Computed values

When Pd on Y's site in cubic Y2O3 (space group Ia-3) (on the 8a site with 6 O neighbours at a mean 2.28 Å, with the pure elements as reservoirs) is calculated with DFT-HSE06 (remark: a hybrid suits this metal reservoir poorly; not checked against measurements), the formation energy with Fermi level in mid gap is 9.10 eV, the most stable charge with Fermi level in mid gap is -1 e, the formation energy with Fermi level at valence band top (charge +1) is 7.26 eV, the formation energy with Fermi level at valence band top (charge 0) is 9.46 eV, the formation energy with Fermi level at valence band top (charge -1) is 11.93 eV and the formation energy with Fermi level at valence band top (charge -2) is 15.68 eV.

When P incorporated on the O sublattice in anatase titanium(IV) oxide (with the pure elements as reservoirs) is calculated with DFT-HSE06 (remark: an unsure finite-size correction; not checked against measurements), the formation energy with Fermi level in mid gap is -4.97 eV, the most stable charge with Fermi level in mid gap is 7 e and the formation energy with Fermi level at valence band top (charge +7) is -17.86 eV.

When O incorporated on the Se sublattice in α-germanium(II) selenide (with the pure elements as reservoirs) is calculated with r²SCAN+rVV10 with HSE06 band edges (remark: not checked against measurements), the formation energy with Fermi level in mid gap is -1.22 eV and the most stable charge with Fermi level in mid gap is 0.00 e.

We ran rev-vdW-DF2 with HSE06 band edges on Ag incorporated on the La sublattice in hexagonal lanthanum(III) oxide (space group P-3m1, #164) (with the pure elements as reservoirs) (remark: not checked against measurements) and found that its formation energy with Fermi level in mid gap is 7.48 eV and its most stable charge with Fermi level in mid gap is -2 e.

When interstitial C in γ-InSe (space group R3m) (with the pure elements as reservoirs) is calculated with r²SCAN+rVV10 with HSE06 band edges (remark: a lower state may be missing; not checked against measurements), the formation energy with Fermi level in mid gap is 4.72 eV and the most stable charge with Fermi level in mid gap is 0.00 e.

When Sc incorporated on the Mo sublattice in molybdenite (molybdenum(IV) sulfide) (space group P63/mmc, #194) (with the pure elements as reservoirs) is calculated with r²SCAN+rVV10 with HSE06 band edges (remark: not checked against measurements), the formation energy with Fermi level in mid gap is -0.37 eV and the most stable charge with Fermi level in mid gap is -1 e.

We ran rev-vdW-DF2 with HSE06 band edges on As incorporated on the C sublattice in silicon carbodiimide nitride (Si2CN4) (space group Aea2, #41) (with the pure elements as reservoirs) (remark: not converged with the cell's size; not checked against measurements) and found that its formation energy with Fermi level in mid gap is 1.98 eV and its most stable charge with Fermi level in mid gap is -1 e.

We ran DFT-HSE06 on interstitial N in MgO (space group Fm-3m) (with the pure elements as reservoirs) (remark: a lower state may be missing; not checked against measurements) and found that its formation energy with Fermi level in mid gap is 6.47 eV, its most stable charge with Fermi level in mid gap is 0.00 e, its formation energy with Fermi level at valence band top (charge +3) is 2.87 eV, its formation energy with Fermi level at valence band top (charge +1) is 4.08 eV, its formation energy with Fermi level at valence band top (charge 0) is 6.47 eV and its formation energy with Fermi level at valence band top (charge -1) is 10.32 eV.